Computed values

Task: estimate the HSE12s result for the (100) surface of SrNiGa3 (space group I4mm) (6.4 Å film) (remark: doubtful: it includes the strain energy of another functional's geometry).
Answer: γ_surf 0.97 J/m^2

Q: What does DFT-LDA give for a 2D sheet of Si2Te2I (space group P-1, triclinic) (1L) (remark: doubtful: it includes the strain energy of another functional's geometry)?
A: The ΔH_f is -0.11 eV atom⁻¹.

Task: estimate the HSE12s result for a Sc2S2Se(100) slab (space group Immm, orthorhombic) (7.4 Å slab).
Answer: theoretical minimum direct band gap 2.218 eV

Task: estimate the PET-OMat-S (machine-learned potential) result for Nb8Mn (space group I4/mmm).
Answer: G_H 21.50 GPa, polycrystalline Young's modulus (Hill) 62.01 GPa, elastic stiffness constant C11 246.8 GPa, elastic stiffness constant C12 135.8 GPa, elastic stiffness constant C13 142.0 GPa and elastic stiffness constant C33 265.5 GPa